Simulation summary

| Crystal | Symmetry | Theory | Average volume per atom [A^3/atom] |
|---|---|---|---|
| SrRh3O6 | P21/m | PBEsol | 13.7 |